Computed values

C₁₃H₁₇NO₄S [P2₁]; r²SCAN + SOC; spin splitting of the valence band: 0.00 meV; CB spin splitting: 0.00 meV
langasite-type SNGS; r²SCAN + SOC; spin splitting of the valence band: 12 meV; CB spin splitting: 0.00 meV
InNb₂F₁₁ [Ibam]; r²SCAN + SOC; spin splitting of the valence band: 0.00 meV; valence-band spin-splitting strength αv: 0.00 eV Å; CB spin splitting: 0.00 meV; spin-splitting strength α in the conduction band: 0.00 eV Å
CsTlSc₂Br₈ [R3̄]; r²SCAN + SOC; spin splitting of the valence band: 0.00 meV; valence-band spin-splitting strength αv: 0.00 eV Å; CB spin splitting: 0.00 meV; spin-splitting strength α in the conduction band: 0.00 eV Å